[r²SCAN] PdNiCuSn [#119], point defect Bi_Sn, 1-in-8 replacement: average DOS within approximately ±0.4 eV of the Fermi level = 0.453 states/eV per atom
[PET-OMat-S+D3(BJ) (machine-learned potential)] BaPdSe2 [#63]: cell volume per atom = 27.8 Å³ per atom
[PET-MAD-S 1.6 (machine-learned potential)] CaVB4(11-20) [#191], thickness t = 9.1 Å: surface energy = 2.06 J m⁻²
[HSE] Au2SbTe(11-20) [#166], thickness t = 6.1 Å (remark: doubtful: it includes the strain energy of another functional's geometry): surface energy = 0.38 J m⁻²
[optPBE-vdW] Ga3Al4P6As [#160], point defect V_Al^{0} (site 4 of 4), 42-atom host supercell (remark: doubtful: the moment doesn't fit the electron count, so bands are partly filled on this k-mesh): M_tot per cell = 1.787 μB, max. atomic spin moment m_s = 0.239 μB
[rev-vdW-DF2] Au5Cu3 [P4/mmm], Ag substituting for Cu (site 1 of 2), 16.7% Ag: average DOS within approximately ±0.4 eV of the Fermi level = 0.296 states/eV per atom
[r2SCAN-L] PbSnS2 [#59] (remark: doubtful: it includes the strain energy of another functional's geometry): formation enthalpy = -0.55 eV per atom
[TM] K2IrBr6(001) [#12], thickness t = 17.8 Å (remark: doubtful: it includes the strain energy of another functional's geometry): surface energy = 0.13 J m⁻²
[HSE] SiSn(100) [#5], H-passivated thin film, t = 13.2 Å: electron affinity χ = 3.34 eV
[PET-MAD-S 1.6 (machine-learned potential)] In2Ga4As5Sb [#5], point defect V_Ga^{0} (next to 3 As and 1 Sb), 24-atom supercell, referenced to the pure elements: formation energy E_f = 2.69 eV
[optPBE-vdW] SnGe2Si3C2 [Pm]: average DOS within approximately ±0.4 eV of the Fermi level = 0.237 states/eV per atom
[HSE] RbKZnSi [#38]: hole effective mass (harmonic mean over directions) = 1.050 m0
[HSE] TiNb3Ga2 [Cmmm]: calculated bandgap = 0.00 eV
[r²SCAN] Rh3Pt [#139]: theoretical density = 14.83 g cm⁻³, mean nearest-neighbour (NN) spacing = 2.710 Å, average distance d_avg from Pt to the 12 nearest atoms = 2.712 Å
[DFT-LDA] Mn2NiO8 [P-3] (remark: doubtful: it includes the strain energy of another functional's geometry): formation enthalpy = -1.41 eV per atom
[r²SCAN] Sr3Pt4Al4 [#121], point defect Al_Pt^{0}, 33-atom host supercell: average outward movement of the atoms coordinating the defect site = 0.085 Å, displacement d_max of the most displaced host atom = 0.195 Å